Calculated properties

We ran r²SCAN+U on Fe14O15 in P-1 and found that its shear modulus is 68 GPa and its E-modulus is 179 GPa. We ran r²SCAN+rVV10 on Ca2BiF in P21/c, No. 14 and found that its shear modulus is 25 GPa and its E-modulus is 63 GPa. When Co3Ni13 in Amm2, No. 38 is calculated with r²SCAN+rVV10, the shear modulus is 90 GPa and the E-modulus is 239 GPa. We ran r²SCAN on Ag2CdSnTe3S in Cm and found that its shear modulus is 14 GPa and its E-modulus is 37 GPa. We ran r²SCAN on LaYO3 (lanthanum yttrium oxide) in P3m1, No. 156 and found that its shear modulus is 37 GPa and its E-modulus is 102 GPa. We ran r²SCAN+rVV10 on K2Ni3Se4 in Fddd and found that its shear modulus is 13 GPa and its E-modulus is 35 GPa. We ran r²SCAN on NaGd2Se3 in Immm, No. 71 and found that its shear modulus is 37 GPa and its E-modulus is 90 GPa. We ran r²SCAN+rVV10 on Cu2ZnGeTe2S2 in C2, No. 5 and found that its shear modulus is 31 GPa and its E-modulus is 81 GPa. We ran r²SCAN on Sr3(BO3)As in P63/mmc, No. 194 and found that its shear modulus is 41 GPa and its E-modulus is 100 GPa. We ran r²SCAN+U on CuZnMoO5 in C2/m, No. 12 and found that its shear modulus is 24 GPa and its E-modulus is 62 GPa. When TiMo3Mn2B4 in Amm2, No. 38 is calculated with r²SCAN, the shear modulus is 185 GPa and the E-modulus is 445 GPa. When Rb2Cr3Te6 in C2/m, No. 12 is calculated with r²SCAN, the shear modulus is 14 GPa and the E-modulus is 36 GPa. When ScMg3Pt4 in Pmma, No. 51 is calculated with r²SCAN, the shear modulus is 38 GPa and the E-modulus is 104 GPa. We ran r²SCAN on HfSbTe in Immm, No. 71 and found that its shear modulus is 54 GPa and its E-modulus is 132 GPa. When Zr5Se4 in I4/m is calculated with r²SCAN, the shear modulus is 35 GPa and the E-modulus is 92 GPa. When Ba2MgCoV2F14 in C2/c is calculated with r²SCAN+U, the shear modulus is 25 GPa and the E-modulus is 67 GPa.